Within HSE, ordered MgSn0.5Si0.5As2 (No. 82) (temperature: 300) is found to have a highest principal lattice thermal conductivity at 300 K from the Peierls–Boltzmann equation with the HSE06 hybrid functional of 14.19 W m-1 K-1, a mean phonon thermal conductivity κ_ph at 300 K for isotopically pure material (Boltzmann transport, HSE06) of 14.28 W m-1 K-1, a 4-phonon scattering normalised by total scattering for heat-transporting modes at 300 K (phonon Boltzmann equation, HSE06 hybrid DFT) of 8.8 %, a phonon MFP at 50% of cumulative κ_L at 300 K from the HSE06 Boltzmann transport equation of 242.2 nm, a lattice thermal conductivity κ_a at 300 K (Boltzmann transport, HSE06 hybrid functional) of 13.90 W m-1 K-1 and a HSE06 phonon thermal conductivity in the b direction at 300 K from Boltzmann transport theory of 13.90 W m-1 K-1.
ilmenite-type MgGeO3 was studied in HSE, where its highest principal lattice thermal conductivity at 300 K from the Peierls–Boltzmann equation with the HSE06 hybrid functional equals 17.58 W m-1 K-1 and its HSE06 isotope effect P = κ_pure/κ_nat − 1 on the lattice thermal conductivity at 300 K equals 2.6 %.
Li4SrCa2Si2N6 (C2/m) was studied in HSE, where its highest principal lattice thermal conductivity at 300 K from the Peierls–Boltzmann equation with the HSE06 hybrid functional equals 4.42 W m-1 K-1.
Within HSE, CuGa2AsTe2 (I-4m2) is found to have a highest principal lattice thermal conductivity at 300 K from the Peierls–Boltzmann equation with the HSE06 hybrid functional of 13.77 W m-1 K-1.
NaLiCrO4 (No. 63) was studied in HSE, where its highest principal lattice thermal conductivity at 300 K from the Peierls–Boltzmann equation with the HSE06 hybrid functional equals 3.59 W m-1 K-1.
AgCoF6 (No. 2) (temperature: 300) was studied in HSE (remark: without scattering by spins), where its highest principal lattice thermal conductivity at 300 K from the Peierls–Boltzmann equation with the HSE06 hybrid functional equals 4.12 W m-1 K-1, its mean phonon thermal conductivity κ_ph at 300 K for isotopically pure material (Boltzmann transport, HSE06) equals 2.68 W m-1 K-1, its lattice thermal conductivity κ_a at 300 K (Boltzmann transport, HSE06 hybrid functional) equals 2.82 W m-1 K-1, its HSE06 phonon thermal conductivity in the b direction at 300 K from Boltzmann transport theory equals 2.10 W m-1 K-1 and its lattice thermal cond. κ_latt ∥ c (T = 300 K, HSE06, Boltzmann eq.) equals 4.10 W m-1 K-1.
Within HSE, CuNbO3 (No. 12) is found to have a highest principal lattice thermal conductivity at 300 K from the Peierls–Boltzmann equation with the HSE06 hybrid functional of 4.25 W m-1 K-1.
Within HSE, BeTe (F-43m) (temperature: 300) is found to have a highest principal lattice thermal conductivity at 300 K from the Peierls–Boltzmann equation with the HSE06 hybrid functional of 87.15 W m-1 K-1, a mean phonon thermal conductivity κ_ph at 300 K for isotopically pure material (Boltzmann transport, HSE06) of 189.26 W m-1 K-1, a 4-phonon scattering normalised by total scattering for heat-transporting modes at 300 K (phonon Boltzmann equation, HSE06 hybrid DFT) of 10.4 %, a phonon MFP at 50% of cumulative κ_L at 300 K from the HSE06 Boltzmann transport equation of 186.2 nm, a lattice thermal conductivity κ_a at 300 K (Boltzmann transport, HSE06 hybrid functional) of 87.15 W m-1 K-1 and a HSE06 phonon thermal conductivity in the b direction at 300 K from Boltzmann transport theory of 87.15 W m-1 K-1.
ordered Hg0.5Zn0.5Se0.5S0.5 (No. 160) (temperature: 300) was studied in HSE, where its highest principal lattice thermal conductivity at 300 K from the Peierls–Boltzmann equation with the HSE06 hybrid functional equals 3.66 W m-1 K-1, its mean phonon thermal conductivity κ_ph at 300 K for isotopically pure material (Boltzmann transport, HSE06) equals 3.43 W m-1 K-1, its 4-phonon scattering normalised by total scattering for heat-transporting modes at 300 K (phonon Boltzmann equation, HSE06 hybrid DFT) equals 28.0 %, its phonon MFP at 50% of cumulative κ_L at 300 K from the HSE06 Boltzmann transport equation equals 39.3 nm, its lattice thermal conductivity κ_a at 300 K (Boltzmann transport, HSE06 hybrid functional) equals 3.66 W m-1 K-1 and its HSE06 phonon thermal conductivity in the b direction at 300 K from Boltzmann transport theory equals 3.66 W m-1 K-1.
Within HSE, KLa5Te8 (No. 82) is found to have a highest principal lattice thermal conductivity at 300 K from the Peierls–Boltzmann equation with the HSE06 hybrid functional of 1.15 W m-1 K-1.
BaMg3GeN4 (No. 8) was studied in HSE, where its highest principal lattice thermal conductivity at 300 K from the Peierls–Boltzmann equation with the HSE06 hybrid functional equals 10.28 W m-1 K-1 and its HSE06 isotope effect P = κ_pure/κ_nat − 1 on the lattice thermal conductivity at 300 K equals 2.12 %.
Within HSE, chalcopyrite BeSiAs2 (No. 122) (temperature: 300) is found to have a highest principal lattice thermal conductivity at 300 K from the Peierls–Boltzmann equation with the HSE06 hybrid functional of 140.33 W m-1 K-1, a mean phonon thermal conductivity κ_ph at 300 K for isotopically pure material (Boltzmann transport, HSE06) of 140.02 W m-1 K-1, a 4-phonon scattering normalised by total scattering for heat-transporting modes at 300 K (phonon Boltzmann equation, HSE06 hybrid DFT) of 14.4 %, a phonon MFP at 50% of cumulative κ_L at 300 K from the HSE06 Boltzmann transport equation of 434.1 nm, a lattice thermal conductivity κ_a at 300 K (Boltzmann transport, HSE06 hybrid functional) of 137.73 W m-1 K-1 and a HSE06 phonon thermal conductivity in the b direction at 300 K from Boltzmann transport theory of 137.73 W m-1 K-1.